First-principles data

MgCd3SeTe3 (P3m1) / r2SCAN / lowest optical phonon at the zone centre (negative if imaginary) 24.91 cm⁻¹
tetragonal VNi<sub>6</sub>Bi (P4/mmm, no. 123) / LDA / volume 11.8 Å³ per atom
tetragonal Cd<sub>5</sub>Al<sub>3</sub> (P4/mmm, no. 123), on the lattice of Ag5Al3 / LDA / density of states within about 0.2 eV of the Fermi level 0.376 states/eV per atom
Rb2NaZnF6 (Fm-3m) / r2SCAN (remark: without LO-TO splitting) / top optical phonon 453 cm⁻¹
triclinic In<sub>2</sub>P<sub>2</sub>S<sub>2</sub>Te<sub>3</sub>Se<sub>3</sub> (P1, no. 1) / PET-OMAD-S+D3(BJ) (machine-learned potential) (remark: doubtful: it relaxed to a cell whose proportions differ from the given one's by over 8%) / shear modulus (Hill average) 14.51 GPa / Young's modulus (Hill average) 37.10 GPa / highest zone-centre vibration of the computed cell 507.8 cm⁻¹ / energy of mixing from InPSSe3 and InPSTe3 in the P1 structure 12.33 meV/atom / Poisson's ratio (Hill average) 0.278 / longitudinal speed of sound in a polycrystal 3.038 km/s
tetragonal WRu<sub>3</sub>Al<sub>2</sub> (P4/mmm, no. 123), +1% biaxial strain in the (100) plane / HISS / density of states within about 0.2 eV of the Fermi level 0.255 states/eV per atom / mean in-plane stress, positive in tension 4.334 GPa
FeCuC5N6O (I4mm) / PBEsol+U+SOC / calculated band gap 2.34 eV
orthorhombic Ca<sub>2</sub>HfOS<sub>3</sub> (Immm, no. 71) / MS1 / volume 21.1 Å³ per atom
TiPt2 (I4/mmm) / MS-B86bl / density of states within about 0.2 eV of the Fermi level 0.761 states/eV per atom / mean Fermi velocity 2.977 10⁵ m/s
trigonal LiScSSe (P3m1, no. 156) / PET-OMat-S (machine-learned potential) / bulk modulus 48 GPa
orthorhombic Ge<sub>3</sub>SeTe<sub>2</sub> (Immm, no. 71) / HSE06 / calculated band gap 0.42 eV
rhombohedral RbBiS<sub>2</sub> (R3m, no. 160) / HSE06 / calculated smallest direct gap 2.409 eV